Computed values

formula	space group	theory	volume per atom [Å^3/atom]
ordered CdTe0.5Se0.5	P6_3mc, no. 186	Stillinger-Weber (force field)	30.7
CuAu-ordered Ga2PAs	P-4m2	PBEsol	21.3